{"formula": "Cd2Ta2O7", "sg": "Fd-3m", "xc": "r²SCAN", "ΔHf [eV per atom]": -2.50}
{"formula": "Sb2SeI", "sg": "P-3m1", "xc": "rev-vdW-DF2", "ΔHf [eV per atom]": -0.21}
{"formula": "Sn(NH2)2F2", "sg": "C2/m", "xc": "r2SCAN+rVV10", "ΔHf [eV per atom]": -1.11}
{"formula": "KPaO3", "sg": "Pnma", "xc": "r2SCAN+rVV10", "ΔHf [eV per atom]": -3.40}
{"formula": "(NO)(BF4)", "sg": "C2", "xc": "rev-vdW-DF2", "ΔHf [eV per atom]": -1.93}
{"formula": "SnF2", "sg": "Cmcm", "xc": "rev-vdW-DF2", "ΔHf [eV per atom]": -2.30, "measured": "SnF2 (monoclinic, C2/c): formation enthalpy -649 kJ/mol"}
{"formula": "wurtzite InN", "sg": "P6_3mc", "xc": "r2SCAN+rVV10", "ΔHf [eV per atom]": -0.15, "measured": "formation enthalpy -4.2 kcal/mol, or -0.0911 eV/atom (298 K)"}
{"formula": "SrGeSe2", "sg": "P2_1/c", "xc": "r2SCAN+rVV10", "ΔHf [eV per atom]": -1.29}
{"formula": "HgSbF3", "sg": "R3m", "xc": "optB86b-vdW", "ΔHf [eV per atom]": -1.81}
{"formula": "RaSrAs2", "sg": "P-62m", "xc": "r2SCAN+rVV10", "ΔHf [eV per atom]": -1.21}
{"formula": "KLaSnSe3", "sg": "Pnma", "xc": "HSE06", "ΔHf [eV per atom]": -1.49}
{"formula": "Li2RuF", "sg": "R-3m", "xc": "r²SCAN", "ΔHf [eV per atom]": -1.43}
{"formula": "Ho2ZnTiO6", "sg": "P2_1/m", "xc": "r²SCAN", "ΔHf [eV per atom]": -3.32}
{"formula": "V2AlB2", "sg": "P-6m2", "xc": "PBE", "ΔHf [eV per atom]": -0.62}
{"formula": "Al2S3", "sg": "Cc", "xc": "r²SCAN", "ΔHf [eV per atom]": -1.24, "measured": "Al2S3 (P61): formation enthalpy -724 kJ/mol (single crystal, 298 K)"}
{"formula": "Ba2NiPtN2", "sg": "P42/mnm", "xc": "r²SCAN", "ΔHf [eV per atom]": -0.66}
{"formula": "KTlSb2Te4", "sg": "R-3m", "xc": "r2SCAN+rVV10", "ΔHf [eV per atom]": -0.43}
{"formula": "Ca2P", "sg": "R-3m", "xc": "r2SCAN+rVV10", "ΔHf [eV per atom]": -1.00}
{"formula": "Zn2Al2SbN5", "sg": "C2", "xc": "r²SCAN", "ΔHf [eV per atom]": -0.62}
{"formula": "LiRuIn2", "sg": "F-43m", "xc": "r²SCAN", "ΔHf [eV per atom]": 0.11}
{"formula": "rock-salt SnS", "xc": "optB86b-vdW", "ΔHf [eV per atom]": -0.50, "measured": "SnS (Pnma): formation enthalpy -100 kJ/mol, or -0.518 eV/atom (298 K)"}
{"formula": "Rh3Pb2Sn", "sg": "P6/mmm", "xc": "r²SCAN", "ΔHf [eV per atom]": -0.21}
{"formula": "Ga2SiO5", "sg": "P21/m", "xc": "r²SCAN", "ΔHf [eV per atom]": -2.41}
{"formula": "GdMgFeH6", "sg": "F-43m", "xc": "r²SCAN", "ΔHf [eV per atom]": -0.40}
{"formula": "Ra2AuTl", "sg": "Amm2", "xc": "r²SCAN", "ΔHf [eV per atom]": -0.48}
{"formula": "As2Kr", "sg": "P6_3/mmc", "xc": "r2SCAN+D4", "ΔHf [eV per atom]": 0.00}
{"formula": "YNi2Zn", "sg": "Fm-3m", "xc": "r²SCAN", "ΔHf [eV per atom]": -0.23}
{"formula": "Cs2Cu2TiSe4", "sg": "P42/mcm", "xc": "r2SCAN+rVV10", "ΔHf [eV per atom]": -1.15}
{"formula": "Sm2Bi2Si3O12", "sg": "I2_13", "xc": "r²SCAN", "ΔHf [eV per atom]": -2.83}
{"formula": "LaZnGeI", "sg": "P-3m1", "xc": "r2SCAN+D4", "ΔHf [eV per atom]": -1.01}
{"formula": "LiSc(TeO3)2", "sg": "R3", "xc": "r²SCAN", "ΔHf [eV per atom]": -1.90}
{"formula": "Ba2HfPoO6", "sg": "R-3", "xc": "HSE06", "ΔHf [eV per atom]": -2.58}